{"compound": "hexagonal perovskite Ba5Ta4O15", "method": "revTPSS", "formation energy per atom [eV/atom]": -3.1}
{"compound": "hafnium tin carbide MAX phase", "method": "BEEF-vdW", "formation energy per atom [eV/atom]": -0.7}
{"compound": "Rb2CO3", "space_group": "P21/c", "method": "PET-OMat (a learned potential that was trained on PBE), at its own relaxed structure and not DFT's", "formation energy per atom [eV/atom]": -1.7, "measured": "formation enthalpy -1133 kJ/mol, or -1.957 eV/atom (298 K)"}
{"compound": "nickel monoboride", "space_group": "No. 63", "method": "MS2", "formation energy per atom [eV/atom]": -0.2, "measured": "formation enthalpy -46.4 kJ/mol (orthorhombic, 298 K)"}
{"compound": "aluminum chloride", "space_group": "No. 12", "method": "r2SCANh", "formation energy per atom [eV/atom]": -1.8, "measured": "formation enthalpy -704 kJ/mol (monoclinic, 298.15 K)"}
{"compound": "dicalcium nitride", "space_group": "No. 166", "method": "rVV10", "formation energy per atom [eV/atom]": -0.9}
{"compound": "NaIn(TeO3)2", "space_group": "Pbca", "method": "DFT-PBE", "formation energy per atom [eV/atom]": -1.3}
{"compound": "BaGa4Se7", "space_group": "Pc", "method": "revPBE+D3", "formation energy per atom [eV/atom]": -0.9}